[HISS] Al1 In8 in No. 139: theoretical energy band gap = 0.00 eV
[PBEsol+DMFT] Co4 Mn1(110) surface in No. 87, 11.6 Å film: theoretical energy band gap = 0.00 eV